Computed values

a single Cu adatom at a B step (with a triangular microfacet), with In in every second site of its edge, of Cu(111) | RPBE (remark: the adatom is metastable, as it's lower once it enters or rearranges the surface; the added element's arrangement is assumed) | energy at the step's foot relative to the terrace -0.469 eV